Co3Ag (100) surface (space group Pmmn), d_slab = 8.2 Å | PET-OMat-S (machine-learned potential) | surface energy 1.6 J/m2